Calculated properties

## BiSr4SbO [I4mm]
DFT-HSE06 results
calculated minimum direct energy gap: 1.65 eV
calculated band gap including spin-orbit coupling: 1.11 eV
calculated lowest direct energy gap with spin–orbit effects: 1.23 eV

## P4O6S [P2_1/c]
DFT-HSE06 results
calculated minimum direct energy gap: 4.77 eV
calculated band gap including spin-orbit coupling: 4.60 eV

## BiSb3Se6 [P2_1/m]
DFT-HSE06 results
calculated minimum direct energy gap: 1.08 eV
calculated band gap including spin-orbit coupling: 0.56 eV
calculated lowest direct energy gap with spin–orbit effects: 0.79 eV

## NpHgRb2Br6 [R-3]
DFT-HSE06 results
calculated minimum direct energy gap: 1.76 eV

## Rb3Li2PbCl9 [P-3m1]
DFT-HSE06 results
calculated minimum direct energy gap: 1.50 eV
calculated band gap including spin-orbit coupling: 1.51 eV
calculated lowest direct energy gap with spin–orbit effects: 1.53 eV

## AlInMgTe4 [I-4]
DFT-HSE06 results
calculated minimum direct energy gap: 2.38 eV
calculated band gap including spin-orbit coupling: 1.90 eV
calculated lowest direct energy gap with spin–orbit effects: 2.08 eV

## TmSI [Pmmn]
DFT-HSE06 results
remark: 4f levels left out
calculated minimum direct energy gap: 3.46 eV
calculated band gap including spin-orbit coupling: 3.27 eV
calculated lowest direct energy gap with spin–orbit effects: 3.27 eV

## K3PuO4(OH)2·2H2O [P2_1/c]
DFT-HSE06 results
calculated minimum direct energy gap: 3.42 eV

## ZrSeS [P6_3mc]
r²SCAN+rVV10 results
calculated minimum direct energy gap: 1.53 eV

## NbBaKS4 [Pnma]
DFT-HSE06 results
calculated minimum direct energy gap: 2.97 eV
calculated band gap including spin-orbit coupling: 2.97 eV

## BaGeO3 [P-62m]
DFT-HSE06 results
calculated minimum direct energy gap: 5.02 eV
calculated band gap including spin-orbit coupling: 5.01 eV

## C3H2Cl3N3 [P2_1/c]
DFT-HSE06 results
calculated minimum direct energy gap: 4.67 eV
calculated band gap including spin-orbit coupling: 4.65 eV